BiVO4 (space group Cmmm) by DFT (PBEsol) → bulk modulus B0 163 GPa; vs expt.: BiVO4 (C2/c): bulk modulus 150 GPa